DFT results

Within PET-OMat-S (machine-learned potential), Al2InN4Sc (#156) (at 3 GPa) is found to have an atomic volume of 13 A^3/atom.
Within DFT (LDA), PtS6Sn2 (#164) is found to have an atomic volume of 20 A^3/atom.
Within DFT-PBE, HfNi5 (#216) is found to have an atomic volume of 12 A^3/atom.
Sr2RuTaO6 (P4/mmm) was studied in DFT-PBEsol, where its atomic volume equals 13 A^3/atom.